First-principles data

optB86b-vdW on r2SCAN geometries gives Si-site Ca in RuSi [Pm-3m, cubic] (remark: not checked against measurements; may not be converged with the cell's size) a dissolution energy of Ca with elemental bulk Ca and Si as reference states of 1.03 eV.
PBEsol on r2SCAN geometries predicts that Si-site Ge in Ni₃Si [Pm-3m, cubic] (chemical potentials bounded by the elemental phases or spontaneous vacancy formation, competing compounds not considered) (remark: not checked against measurements) has a Ge impurity formation energy in the Ni-rich limit, referenced to bulk Ge of -1.34 eV and a Ge impurity formation energy in the Si-rich limit, referenced to bulk Ge of 0.78 eV.
optB86b-vdW on r2SCAN geometries gives substitutional Cu in Ag [Fm-3m, cubic] (remark: not checked against measurements) an E_sol(Cu) vs. bulk Cu of 0.35 eV.
PBE0-D3(BJ) on r2SCAN+rVV10 geometries gives one Ar atom in a-MgAl₂O₄ (most stable site in a single supercell, center 2.15 Å from the nearest unperturbed host atom, shortest guest–host distance d(Ar–O) = 2.59 Å) (remark: not checked against measurements; a learned potential made the glass; bonds of the glass change) an energy of solution from the gas phase (negative if energetically favourable) of 1.97 eV.
r²SCAN gives Sn in an interstitial position in HfB₂ [P6/mmm, hexagonal] (remark: not checked against measurements; may not be converged with the cell's size; it pushes an atom of B off its site) an E_sol(Sn) vs. bulk Sn of 13.89 eV.
r²SCAN gives W-site Hf in W₂C [P-31m, trigonal] (remark: not checked against measurements) a dissolution energy of Hf with elemental bulk Hf and W as reference states of -1.56 eV.
r²SCAN gives vanadium in an interstitial position in MoN [Pnma, orthorhombic] (remark: not checked against measurements; the perfect host can distort, which makes this less sure) an E_sol(V) vs. bulk V of 4.86 eV.
PBEsol on r2SCAN geometries gives interstitial Ag in Si-rich a-SiN:H (13 at.% H) (defect charge +1, EF at mid-gap, mean over cells (lowest-energy site in each)) (remark: not checked against measurements; the glass is a bond-switching model) an E_sol vs. bulk Ag of 1.82 eV and an E_sol (ref. free Ag atom) of -1.27 eV.